Calculated properties

crystal  case  functional  result
transition state in the aqueous cleavage of the Ge-Si bond of GeH(GeH3)(SiH3)-SiH3 (a cluster model of SiGe) by HF  3 further explicit waters, etchant at 1 mol/L, direct path with no adduct; at this point: Ge-F forms, Ge-Si breaks and 3 H transfers  ωB97M-V/SMD//B3LYP-D4  Ge-Si Wiberg bond order (bond to the leaving group) 0.12; central Ge atomic charge (IAO) 0.52 e; IAO charge on the leaving Si -0.09 e; Wiberg bond index of the forming Ge–F bond 0.52
second intermediate in the aqueous cleavage of the Ge-Si bond of Ge(SiH3)F2-SiH3 (a cluster model of SiGe) by F⁻  3 further explicit waters, etchant at 1 mol/L, associative path; at this point: adduct  ωB97M-V/SMD//B3LYP-D4  Ge-Si Wiberg bond order (bond to the leaving group) 0.87; central Ge atomic charge (IAO) 1.07 e; IAO charge on the leaving Si 0.33 e; Wiberg index of the Ge–O bond just formed 0.22
intermediate in the aqueous oxidation of the Ge-Si bond of Ge(SiH3)(OH)2-SiH3 (a cluster model of SiGe) by H2O2  4 further explicit waters, etchant at 1 mol/L, multistep oxidation; at this point: with the bond whole  ωB97M-V/SMD//B3LYP-D4  Ge-Si Wiberg bond order (bond to the leaving group) 0.86; central Ge atomic charge (IAO) 0.74 e; IAO charge on the leaving Si 0.61 e
first transition state in the aqueous oxidation of the Ge-Si bond of Ge(OH)2F-SiH3 (a cluster model of SiGe) by peracetic acid  3 further explicit waters, etchant at 1 mol/L, multistep oxidation; at this point: Ge-O forms and H transfer  ωB97M-V/SMD//B3LYP-D4  Ge-Si Wiberg bond order (bond to the leaving group) 0.91; central Ge atomic charge (IAO) 1.35 e; IAO charge on the leaving Si 0.43 e; Wiberg bond index of the forming Ge–O bond 0.18
the first transition state in the aqueous oxidation of the Ge-Si bond of GeH2(SiH3)-SiH3 (a cluster model of SiGe) by H2O2 with F⁻  3 further explicit waters, etchant at 1 mol/L, its parts already together, multistep oxidation; at this point: Si-F forms  ωB97M-V/SMD//B3LYP-D4  Ge-Si Wiberg bond order (bond to the leaving group) 0.87; central Ge atomic charge (IAO) -0.04 e; IAO charge on the leaving Si 0.60 e
aqueous Ge(SiH3)3-SiH3  before any attack on the bond shown by the dash  ωB97M-V/SMD//B3LYP-D4  Ge-Si Wiberg bond order (bond to the leaving group) 0.98; central Ge atomic charge (IAO) -0.31 e; IAO charge on the leaving Si 0.46 e; HOMO energy level (E_HOMO) -9.599 eV; energy of the lowest unoccupied molecular orbital (which may be diffuse) 0.896 eV
second transition state in the aqueous cleavage of the Ge-Si bond of Ge(OSiH3)(SiH3)2-SiH3 (a cluster model of SiGe under its native oxide) by HF2⁻  3 further explicit waters, etchant at 1 mol/L, associative path; at this point: Ge-F forms, Ge-Si breaks and 2 H transfers  ωB97M-V/SMD//B3LYP-D4  Ge-Si Wiberg bond order (bond to the leaving group) 0.11; central Ge atomic charge (IAO) 0.84 e; IAO charge on the leaving Si -0.26 e; Wiberg bond index of the forming Ge–F bond 0.05
GeH(OH)2–SiH3 in an aqueous environment  dash indicates the target bond, before onset of attack  ωB97M-V/SMD//B3LYP-D4  Ge-Si Wiberg bond order (bond to the leaving group) 0.96; central Ge atomic charge (IAO) 1.02 e; IAO charge on the leaving Si 0.44 e; HOMO energy level (E_HOMO) -10.414 eV; energy of the lowest unoccupied molecular orbital (which may be diffuse) 0.973 eV